Computed values

- PbCu2Mn2Fe2S7 (space group No. 5): r²SCAN largest altermagnetic splitting 0.26 eV, mean altermagnetic splitting 0.038 eV, lead of the best altermagnetic order over the best other 21.4 meV per magnetic atom